Calculations on CrIr2Zn (space group P4/mmm, tetragonal) with r2SCAN yield a density of states within about 0.2 eV of the Fermi level of 0.643 states/eV per atom, a mean Fermi velocity of 5.103 10⁵ m/s, a shear modulus (Hill average) of 129.3 GPa, a Young's modulus (Hill average) of 332.1 GPa, an elastic constant C11 of 516.7 GPa and an elastic constant C12 of 105.5 GPa.
Calculations on Y4PSe2Te (space group P2/m, monoclinic) with WC yield a density of states within about 0.2 eV of the Fermi level of 0.383 states/eV per atom.
With r2SCAN, we obtain for HfNb2Cu (space group P4/mmm, tetragonal) a density of states within about 0.2 eV of the Fermi level of 0.826 states/eV per atom.
With BLYP, we obtain for BaCaPt (space group P4/nmm) (remark: doubtful) a density of states within about 0.2 eV of the Fermi level of 0.532 states/eV per atom.
Calculations on Ca4Pd3Zn (space group Pmm2, orthorhombic) with HSE06 yield a density of states within about 0.2 eV of the Fermi level of 0.367 states/eV per atom.
Calculations on Y2NiGa (space group P4/mmm, tetragonal) (in the unit cell of Sc2NiGa) with PBEsol yield a density of states within about 0.2 eV of the Fermi level of 0.519 states/eV per atom and a mean Fermi velocity of 4.249 10⁵ m/s.
Calculations on V6C3O (space group R3, rhombohedral) with vdW-DF-C09 yield a density of states within about 0.2 eV of the Fermi level of 0.523 states/eV per atom.
Calculations on WTiSi3C5 (space group P3m1, trigonal) with HSE06 yield a density of states within about 0.2 eV of the Fermi level of 0.238 states/eV per atom.
With vdW-DF3-opt1, we obtain for YAgCuIn (space group F-43m, cubic) a density of states within about 0.2 eV of the Fermi level of 0.353 states/eV per atom, a mean Fermi velocity of 7.046 10⁵ m/s, a shear modulus (Hill average) of 30.85 GPa, a Young's modulus (Hill average) of 83.33 GPa, an elastic constant C11 of 119.2 GPa and an elastic constant C12 of 79.64 GPa.
Calculations on Hf2Co6C (space group Fm-3m) (spins ferromagnetic) with r2SCAN yield a density of states within about 0.2 eV of the Fermi level of 0.296 states/eV per atom, a spin polarisation near the Fermi level of -79.34 % and a largest spin moment on one atom of 0.487 μB.
Calculations on elemental lithium (space group I4/mmm, tetragonal) with rMS-RPBEl yield a density of states within about 0.2 eV of the Fermi level of 0.483 states/eV per atom and a mean Fermi velocity of 8.281 10⁵ m/s.
Calculations on Ni4Pt4Cu (space group I4/mmm, tetragonal) (+3% isotropic strain within the (110) plane) with r2SCAN yield a density of states within about 0.2 eV of the Fermi level of 1.067 states/eV per atom, a spin polarisation near the Fermi level of -63.83 % and a largest spin moment on one atom of 0.879 μB.